With rev-vdW-DF2 on r²SCAN+rVV10 geometries, we obtain for one Ar atom in MgAl<sub>2</sub>O<sub>4</sub> (amorphous) (remark: not checked against measurements; a learned potential made the glass; in some cells a lower path may be missing) a barrier to permeation (highest point of the easiest path through the glass, relative to the free gas, median over 5 cells) of 4.44 eV and a barrier to diffusion (highest point of the easiest path through the glass, relative to the lowest site, median over 5 cells) of 3.29 eV.